Calculated properties

HSE run on Ga5P4Sb [R3m] finished: formation energy from the elements = -0.41 eV per atom
HSE run on cubic Fr2MoAgCl6 [Fm-3m, No. 225] finished: formation energy from the elements = -1.45 eV per atom
AM05 run on hexagonal NaAlPH [P63mc, No. 186] finished: formation energy from the elements = -0.44 eV per atom
r²SCAN run on Mg2In2BrCl5 [I4/mmm] finished: formation energy from the elements = -1.62 eV per atom
r²SCAN run on monoclinic NaHF [C2/m, No. 12] finished: formation energy from the elements = -1.91 eV per atom
GGA-PBEsol run on InAlS2 [C2/c] finished: formation energy from the elements = -0.81 eV per atom
HSE run on tetragonal TiPt2Cu [I4/mmm, No. 139] finished: formation energy from the elements = -0.89 eV per atom
rMS-RPBEl run on Sc2ZrTiAu8 [I4/mmm] (remark: doubtful: it includes the strain energy of another functional's geometry) finished: formation energy from the elements = -0.77 eV per atom